Ti2N (space group P42/mnm, tetragonal), Pd incorporated on the N sublattice (Pd_N), rich limits set by the pure elements or spontaneous vacancies, ignoring other compounds by optB86b-vdW on r²SCAN geometries (remark: not checked against measurements) => dissolution energy of Pd from bulk Pd (Ti-rich) 2.87 eV, dissolution energy of Pd from bulk Pd (N-rich) 7.22 eV
amorphous InGaZnO4, one Ne atom, at one cell's lowest site, centred 2.15 Å from the nearest atom of the undisturbed glass, closest contact Ne to O 2.40 Å by r²SCAN on r²SCAN+rVV10 geometries (remark: not checked against measurements; a learned potential made the glass) => ΔE_sol (free gas → dissolved state, negative if exothermic) 0.72 eV